Computed values

We ran r2SCAN+rVV10 on Ba2MnIn2O6 (R-3m) and found that its V/N is 16.5 Å^3/atom.